Computed values

Calculations on the etch step (*O)2SiF2 + CF3(g) → (*O)SiF2(CF3) + *O• (CF3• breaking the Si-O back bond, from the Si side; once the site has reacted with 1 HF) on α-cristobalite SiO2(101) with 4.9 F per nm² (1.63 nm² cell) with RPBE//r²SCAN+rVV10 (remark: not checked against measurements) yield a reactant adsorption energy (negative if bound) of 0.13 eV and an E(product) − E(separated reactants) of 2.21 eV.